formula & symmetry & method & result \\
\hline
Sc3Co2Pd & P4/mmm & r2SCAN & elastic shear modulus 59.9 GPa; Young's modulus 152 GPa; Poisson's ratio (μ) 0.27; ρ 6.09 g/cc; bulk modulus 108 GPa; universal anisotropy index A^U 0.02 \\
Cu1 O1 Sc3 & Cmcm & r2SCAN & bulk modulus B0 107 GPa \\
Fe1 Mo5 W6 & P-1 & r2SCAN & Bader partial charge averaged over W sites -0.09 e; Bader partial charge averaged over Mo sites 0.10 e; Bader partial charge averaged over Fe sites 0.05 e \\
Br8 Pb1 Tl6 & R-3 & r2SCAN & r2SCAN band gap without spin-orbit coupling 3.27 eV \\